DFT results

LAK + defect scattering theory gives Cl at a vacancy of Al near Al on Zr's site in Zr-Al compound ZrAl (Cmcm) (remark: not checked against measurements; may depend on the cell's size) a residual resistivity in the dilute limit (averaged over directions) of 56.3 μΩ cm per at.%.